cubic CaZrF6 / r2SCAN0 / ΔE_f: -4.23 eV atom⁻¹
cadmium beryllium chromium fluoride (CdBeCrF4) (P4/n, No. 85) / r2SCAN+U / ρ: 3.44 g/cm^3 / energy relative to the most stable decomposition products: 140 meV atom⁻¹
Mg(HF2)2 (P4/nbm, No. 125) / r2SCAN+rVV10 / net magnetic moment μ: 0.00 μB per atom
potassium protactinium oxide (KPaO3) (Pm-3m, No. 221) / r2SCAN meta-GGA / cell volume per atom: 16.5 Å3/atom
Sr3VHO4 (Pmmm), u: 5.8, double counting: following, kelvin: 600 / PBEsol+DMFT at 600 K with U = 5.8 eV, paramagnetic / DMFT-calculated electronic gap of the paramagnet: 0.0 eV / maximum persistent local magnetic moment along one axis in the paramagnetic state (DMFT): 1.9 Bohr magnetons / maximum instantaneous local moment along a single axis (DMFT): 2.21 Bohr magnetons
K2UTcO6 (P4/mbm) / r2SCAN meta-GGA / ρ: 6.28 g/cm^3 / energy relative to the most stable decomposition products: 62 meV atom⁻¹ / cohesive energy E_c: 5.51 eV atom⁻¹ / DOS(E_F): 0.37 per eV per atom
KSi2N3 (Cmc21) / DD-r2SCANH / calculated band gap: 6.08 eV
LiInGeSe4 (I-4, No. 82) / r2SCAN+rVV10 / ΔE_f: -0.71 eV atom⁻¹
cesium indium tin chloride (CsInSnCl6) (Pna21, No. 33) / a learned potential, harmonic, on a structure that the potential relaxed and DFT didn't / wavenumber of the lowest-lying q = 0 optical phonon computed with an ML potential (negative for an unstable mode): 8 cm-1 / MLIP highest zone-center phonon frequency without the non-analytical correction: 337 cm-1 / minimum phonon frequency over cell-doubling q-points with a machine-learned interatomic potential (negative values denote imaginary frequencies): -4 cm-1 / MLIP maximum phonon frequency: 345 cm-1
Fe-Be compound FeBe3 (Pm-3m, No. 221) / r2SCAN meta-GGA / largest atom-resolved magnetic moment: 1.85 Bohr magnetons / saturation magnetization: 0.59 T / absolute spin polarisation at the Fermi level: 57 % / energy of the lowest non-ferromagnetic order relative to the ferromagnetic state: 183.8 meV per magnetic atom
lutetium actinium oxide (LuAcO3) (Imma, No. 74) / DFT-LDA / ΔE_f: -3.78 eV atom⁻¹
Na2In2GeS6 (I-42d, No. 122), ion: Na, by: vacancy, directions: 1 / a learned potential (on structures that it relaxed and DFT didn't) / sodium vacancy migration energy E_m (machine-learning interatomic potential): 0.32 eV
MoOCl3 (P42/mnm) / r2SCAN+rVV10 / net magnetic moment μ: 0.00 μB per atom
Hf2GeO2 (P-3m1, No. 164) / r2SCAN meta-GGA / ρ: 10.60 g/cm^3 / energy relative to the most stable decomposition products: 242 meV atom⁻¹ / cohesive energy E_c: 6.77 eV atom⁻¹ / DOS(E_F): 0.19 per eV per atom
Cs3NiO2(O2)2 (P-1, No. 2) / r2SCAN+U / cell volume per atom: 23.2 Å3/atom
NaCuBe2As2 (P4/nmm) / HSEsol / cell volume per atom: 15.4 Å3/atom